Si32P4O74 supercell representing PSG with Si/P = 8, reaction P=O + H2 → P(H)-OH of one molecule with one P=O bond, at one representative 1.45 Å bond, attacked P with P–O bond lengths of 1.45, 1.57, 1.57 and 1.58 Å, double-bonded O bound to 1 P by r2SCAN+rVV10 (remark: the glass is a bond-switching model) -> ZPE(pre-reaction complex) − ZPE(free molecule) − ZPE(empty glass) 0.03 eV, transition-state ΔZPE with respect to the free molecule and the bare glass 0.12 eV, ZPE correction to the reaction energy (from the gas-phase molecule and pristine glass) 0.32 eV
GeSe glass, reaction Ge-Se + HF → Ge-F + H-Se of one molecule with one Ge-Se bond, local geometry of one site selected for a low transition state: Ge–Se 2.55 Å, Ge–Se–Ge 107°, 2 Se nearest neighbours at the attacked Ge, 2 Ge at the leaving Se by r2SCAN+rVV10 (remark: a learned potential made the glass) -> ZPE(pre-reaction complex) − ZPE(free molecule) − ZPE(empty glass) 0.04 eV
hydrogenated a-Si containing 10 atomic percent hydrogen (represented by H12Si108), reaction Si-H + NH3 → Si-NH2 + H2 of one molecule with one Si-H bond, one 1.5 Å Si–H bond picked for a low transition state, attacked Si bonded to H at 1.50 Å and Si at 2.32, 2.36 and 2.37 Å, leaving H bonded to 1 Si by r2SCAN+rVV10 (remark: a learned potential made the glass; some cells of the glass have a lower form) -> ZPE(pre-reaction complex) − ZPE(free molecule) − ZPE(empty glass) 0.07 eV, zero-point energy correction to the energy of reaction (from the gas-phase molecule and the empty glass, with the by-product released as free gas) -0.17 eV
As2Se3 glass, reaction Se-Se + HCl → Se-Cl + H-Se of one molecule with one Se-Se bond, selected Se–Se bond, r = 2.36 Å, low TS energy, attacked Se bound to 1 Se and 1 As, leaving Se bound to 1 Se and 1 As at 99° to the bond by r2SCAN+rVV10 (remark: a learned potential made the glass) -> ZPE(pre-reaction complex) − ZPE(free molecule) − ZPE(empty glass) 0.03 eV, ZPE correction to the reaction energy (from the gas-phase molecule and pristine glass) 0.04 eV
HfSiO4 glass, reaction Hf-O + H2S → Hf-SH + H-O of one molecule with one Hf-O bond, for one representative 2.02 Å Hf–O bond, attacked Hf coordinated by 6 O, leaving O by 3 Hf, at 113° and 147° to the breaking bond by r2SCAN+rVV10 (remark: a learned potential made the glass; other bonds change too; includes a lasting rearrangement of the glass) -> ZPE(pre-reaction complex) − ZPE(free molecule) − ZPE(empty glass) 0.13 eV
ZrO2 glass, reaction Zr-O + H2S → Zr-SH + H-O of one molecule with one Zr-O bond, for one representative 2.04 Å Zr–O bond, attacked Zr coordinated by 6 O, leaving O by 3 Zr, at 106° and 142° to the breaking bond by r2SCAN+rVV10 (remark: a learned potential made the glass; other bonds change too) -> ZPE(pre-reaction complex) − ZPE(free molecule) − ZPE(empty glass) 0.16 eV
amorphous SiBCN with 8% H (modelled as Si28B24N54C8H10), reaction B-N + CH3OH → B-OCH3 + H-N of one molecule with one B-N bond, at one 1.45 Å bond picked for a low transition state, with the attacked B bonded to 3 N, and the leaving N to 1 H and 2 B at angles of 104° and 118° to the bond by r2SCAN+rVV10 (remark: the glass is a bond-switching model; this glass's gap and easiest reactions may be those of defects) -> ZPE(pre-reaction complex) − ZPE(free molecule) − ZPE(empty glass) 0.09 eV
HfAl2O5 glass, reaction Al-O + H2 → Al-H + H-O of one molecule with one Al-O bond, Al–O scission at a site chosen as representative, 1.79 Å bond, target Al bound to 4 O, leaving-group O shared by 2 Al and 2 Hf at 107°, 109° and 110° to the cleaved bond by r2SCAN+rVV10 (remark: a learned potential made the glass; other bonds change too) -> ZPE(pre-reaction complex) − ZPE(free molecule) − ZPE(empty glass) 0.24 eV
In2O3 glass, reaction In-O + H2S → In-SH + H-O of one molecule with one In-O bond, reaction at one typical 2.1 Å bond, where the attacked In has 5 O ligands and the departing O binds 4 In at 99°, 106° and 126° to that bond by r2SCAN+rVV10 (remark: a learned potential made the glass; other bonds change too; includes a lasting rearrangement of the glass) -> ZPE(pre-reaction complex) − ZPE(free molecule) − ZPE(empty glass) 0.13 eV, transition-state ΔZPE with respect to the free molecule and the bare glass 0.07 eV, ZPE correction to the reaction energy (from the gas-phase molecule and pristine glass) 0.20 eV
low-k organosilicate glass (SiCOH) with a 1:3 CH3:Si ratio (Si30C10O55H30 supercell), reaction Si-O + CH3OH → Si-OCH3 + H-O of one molecule with one Si-O bond, local geometry of one site selected for a low transition state: Si–O 1.62 Å, Si–O–Si 122°, 4 O nearest neighbours at the attacked Si, 2 Si at the leaving O by r2SCAN+rVV10 (remark: the glass is a bond-switching model) -> ZPE(pre-reaction complex) − ZPE(free molecule) − ZPE(empty glass) 0.04 eV, ZPE correction to the reaction energy (from the gas-phase molecule and pristine glass) 0.07 eV
amorphous LaAlO3, reaction Al-O + NH3 → Al-NH2 + H-O of one molecule with one Al-O bond, at one 1.81 Å bond picked as typical, with the attacked Al bonded to 4 O, and the leaving O to 2 Al and 2 La at angles of 94°, 97° and 158° to the bond by r2SCAN+rVV10 (remark: a learned potential made the glass; other bonds change too) -> ZPE(pre-reaction complex) − ZPE(free molecule) − ZPE(empty glass) 0.14 eV
TeO2 glass, reaction Te-O + NH3 → Te-NH2 + H-O of one molecule with one Te-O bond, local geometry of one site selected for a low transition state: Te–O 1.95 Å, Te–O–Te 134°, 4 O nearest neighbours at the attacked Te, 2 Te at the leaving O by r2SCAN+rVV10 (remark: a learned potential made the glass) -> ZPE(pre-reaction complex) − ZPE(free molecule) − ZPE(empty glass) 0.14 eV
BPSG with an atomic ratio B:P:Si = 3:2:14 (modeled as Si28B6P4O75), reaction P-O + CH3OH → P-OCH3 + H-O of one molecule with one P-O bond, one typical scissile bond of 1.59 Å, first coordination shell of the attacked P: 4 O, of the leaving O: 1 P and 1 Si subtending 129° by r2SCAN+rVV10 (remark: the glass is a bond-switching model) -> ZPE(pre-reaction complex) − ZPE(free molecule) − ZPE(empty glass) 0.10 eV, ZPE correction to the reaction energy (from the gas-phase molecule and pristine glass) 0.08 eV
SiO2 (amorphous, ordinary density, from bond switching), reaction Si-O + HCl → Si-Cl + H-O of one molecule with one Si-O bond, local geometry of one site selected for a low transition state: Si–O 1.62 Å, Si–O–Si 122°, 4 O nearest neighbours at the attacked Si, 2 Si at the leaving O by r2SCAN+rVV10 (remark: the glass is a bond-switching model) -> ZPE(pre-reaction complex) − ZPE(free molecule) − ZPE(empty glass) 0.06 eV
amorphous ZnSnO3, reaction Zn-O + NH3 → Zn-NH2 + H-O of one molecule with one Zn-O bond, at one 1.92 Å bond picked for a low transition state, with the attacked Zn bonded to 4 O, and the leaving O to 2 Zn and 1 Sn at angles of 123° and 125° to the bond by r2SCAN+rVV10 (remark: a learned potential made the glass; other bonds change too) -> ZPE(pre-reaction complex) − ZPE(free molecule) − ZPE(empty glass) 0.17 eV